Calculated properties

compound  space group  system  method  electron affinity (EA) [eV]
zinc tungstate  P2<sub>1</sub>/c  (010) surface, thickness t = 7.0 Å  DFT (PBEsol)  5.28